DFT results

Formula & Symmetry & Case & Theory & Remark & Energy of substitution [eV] \\
\hline
tetragonal silver indium sulfide & - & Ir dopant on an In site ($\mathrm{Ir_{In}}$), 1/8 substitution & r2SCAN+rVV10 & doubtful: it includes the strain energy of another functional's geometry & 3.4 \\
LiPd2 & Fd-3m & Ag substituting for Li, 1 in 8 & AM05 & doubtful: it includes the strain energy of another functional's geometry & 0.8 \\
wolframite-type magnesium tungstate & - & As dopant on a W site ($\mathrm{As_{W}}$), 1/8 substitution & r2SCAN & doubtful: two programs disagree under PBEsol & 6.5 \\
HfPtSi & Pnma & Ge dopant on a Si site ($\mathrm{Ge_{Si}}$), 1/8 substitution & MACE-MPA-0 (machine-learned potential) & - & 0.6 \\
rock-salt titanium carbide & - & Ag dopant on a Ti site ($\mathrm{Ag_{Ti}}$), 1/16 substitution & r2SCAN & - & 7.5 \\
Zr$_{2}$TiSi$_{2}$ & P4/mbm & vanadium dopant on a Ti site, 1/6 substitution & optB88-vdW & doubtful: it includes the strain energy of another functional's geometry & 0.5 \\
RbZnP & P$\bar{6}$m2 & Ge dopant on a P site ($\mathrm{Ge_{P}}$), 1/12 substitution & r2SCAN+D3(BJ) & doubtful & 1.9 \\
FeNiAs & P-62m & Pt substituting for Ni, 1 in 9 & r2SCAN & not the ground state; doubtful & 0.2 \\
Nb3Au2 & I4/mmm & Li substituting for Au, 1 in 10 & SOGGA & doubtful: it includes the strain energy of another functional's geometry & 0.6 \\
δ-chromium & - & Ti substitutional ($\mathrm{Ti_{Cr}}$) (14-fold site), 1/32 substitution & PBEsol & - & 0.2 \\
La$_{2}$Pd$_{4}$InAl & P$\bar{3}$m1 & Sn dopant on an In site ($\mathrm{Sn_{In}}$), 1/4 substitution & PET-OMat-S (machine-learned potential) & - & -0.3 \\
Y5Si3 & P63/mcm & Pd substituting for Si, 1 in 12 & r2SCAN+SOC & - & 0.7 \\
Sn$_{4}$BiTe$_{5}$ & I4/m & I dopant on a Te site ($\mathrm{I_{Te}}$) (next to 1 Bi and 5 Sn), 1/15 substitution & r2SCAN & - & 0.4 \\
HfNbCoSi$_{2}$ & C2/m & Ga dopant on a Si site ($\mathrm{Ga_{Si}}$) (next to 3 Co, 4 Hf, 1 Nb and 1 Si), 1/12 substitution & HSE06 & - & 1.3 \\
In$_{3}$S$_{4}$ & P$\bar{1}$ & Se dopant on a S site ($\mathrm{Se_{S}}$) (5-fold site), 1/20 substitution & r2SCAN+SOC & doubtful: it includes the strain energy of another functional's geometry & 0.1 \\
TiAu$_{2}$ & I4/mmm & Sr dopant on a Ti site ($\mathrm{Sr_{Ti}}$), 1/9 substitution & MACE-MPA-0 (machine-learned potential) & - & 1.1 \\
tritin tetroxide & P2$_{1}$/c & Si dopant on a Sn site ($\mathrm{Si_{Sn}}$) (3-fold site), 1/12 substitution & HSE06 & doubtful: it includes the strain energy of another functional's geometry & -0.7 \\
Ag6InSn & P-6m2 & Ga substituting for Sn, 1 in 6 & r2SCAN+SOC & doubtful: it includes the strain energy of another functional's geometry & 0.0 \\
rock-salt scandium phosphide & Fm$\bar{3}$m & Te dopant on a P site ($\mathrm{Te_{P}}$), 1/27 substitution & LDA & doubtful: it includes the strain energy of another functional's geometry & 0.6 \\
Mg4Au3Ga & P4/mmm & Sn substituting for Ga, 1 in 4 & PBEsol & doubtful & 0.1 \\
Y$_{8}$Sb$_{3}$Te$_{4}$S & R$\bar{3}$m & W dopant on a Sb site ($\mathrm{W_{Sb}}$), 1/6 substitution & PET-OMat-S (machine-learned potential) & - & 5.4 \\
Mg$_{7}$Y$_{3}$Ru & P6$_{3}$/mmc & Ir dopant on a Ru site ($\mathrm{Ir_{Ru}}$), 1/4 substitution & HSE06 & - & -1.0 \\
In$_{2}$AlPSb$_{2}$ & I$\bar{4}$m2 & Si dopant on an Al site ($\mathrm{Si_{Al}}$), 1/5 substitution & PBEsol & doubtful & 1.1 \\
β-Al2TiO5 & Cmcm & Ir substituting for Al, 1 in 12 & BEEF-vdW & doubtful: it includes the strain energy of another functional's geometry & 7.6 \\